* CaYbInSe4 (space group Pnma, #62): r2SCAN+rVV10 avg. Bader vol. (Ca) 14.1 Å^3, avg. Bader vol. (Yb) 15.4 Å^3, avg. Bader vol. (In) 21.1 Å^3, avg. Bader vol. (Se) 37.8 Å^3
* RbNa2VCl6 (space group R3): r2SCAN+U+rVV10 E_hull 64 meV/atom, crystallographic density Dx 2.52 g cm⁻³
* BaMg3Ni (space group Pm-3m, #221): r²SCAN N(EF) 0.56 per eV per atom
* OsBr5Cl (space group P-1, #2): r2SCAN+rVV10 electron occupation of the 5d subshell per osmium atom 6.3, VBM-referenced center of mass of the occupied Os 5d partial DOS -3.39 eV, electron occupation of the 4p subshell per bromine atom 5.1, VBM-referenced center of mass of the occupied Br 4p partial DOS -2.99 eV, electron occupation of the 3p subshell per chlorine atom 5.3, VBM-referenced center of mass of the occupied Cl 3p partial DOS -3.03 eV
* Cu2MgV2O8 (space group C2/m, #12): r²SCAN nearest-neighbour bond length d(V–O) 1.66 Å, nearest-neighbour bond length d(Cu–O) 1.95 Å, nearest-neighbour bond length d(Mg–O) 2.07 Å
* Sr2Pd6BiSb (space group C2/m, #12): r²SCAN electron occupation of the 4d subshell per palladium atom 9.5, EF-referenced center of mass of the occupied Pd 4d partial DOS -2.74 eV, electron occupation of the 6s subshell per bismuth atom 1.7, EF-referenced center of mass of the occupied Bi 6s partial DOS -11.72 eV, electron occupation of the 6p subshell per bismuth atom 3.7, EF-referenced center of mass of the occupied Bi 6p partial DOS -3.18 eV
* ThOs2B2 (space group Fddd): r²SCAN avg. Bader vol. (Th) 21.0 Å^3, avg. Bader vol. (Os) 18.7 Å^3, avg. Bader vol. (B) 8.7 Å^3
* Ca2LaPaBi4 (space group P2/m, #10): r2SCAN+rVV10 nearest-neighbour bond length d(Pa–Bi) 3.11 Å, nearest-neighbour bond length d(Ca–Bi) 3.20 Å, nearest-neighbour bond length d(La–Bi) 3.26 Å
* MnNiPtCu (space group F-43m, #216): r²SCAN volume 13.0 Å^3/atom
* Sc2S2ICl (space group Pmm2): r2SCAN+rVV10 VBM-referenced center of mass of the occupied Cl 3p partial DOS -3.15 eV
* Fe3VSe4 (space group P-4, #81): r²SCAN conduction-band density-of-states effective mass 2.2 m0, effective density of states in the conduction band at room temperature 8.2e+19 cm⁻³, energy offset of the next same-spin conduction band 0.23 eV, effective mass of a hole (m*h) 4.3 m0, mdh* 7.8 m0, 300 K effective density of valence-band states NV 5.4e+20 cm⁻³
* FeNiP4 (space group P2/m, #10): HSE06 max. abs. magnetic moment per Fe atom (within atomic spheres) 0.93 μ_B
* Mg4Rh2GeSi (space group P-6m2): r²SCAN reflectivity (450 nm) 53 %, reflectivity (550 nm) 57 %, reflectivity (633 nm) 54 %, reflectivity (650 nm) 53 %
* Sc2Mg3Hf2 (space group Cmmm): r²SCAN interband contribution to ε2 at 0.5 eV 44, interband contribution to ε2 at 0.75 eV 45, interband contribution to ε2 at 1 eV 49, interband contribution to ε2 at 1.25 eV 49, interband contribution to ε2 at 1.5 eV 44, interband contribution to ε2 at 2 eV 21
* NaVF4 (space group P21/c, #14): r2SCAN+U pressure derivative of the band gap 12.5 meV/GPa, theoretical band gap volume deformation potential -0.57 eV, theoretical volume deformation potential of the minimum direct band gap -0.61 eV, d ln μ/d ln V of the magnetic moment μ 0.02, modulus of hydrostatic compression 45.3 GPa
* HfZrAl2 (space group Amm2): r²SCAN elastic tensor component C44 72.1 GPa, elastic tensor component C55 72.8 GPa, elastic tensor component C66 132 GPa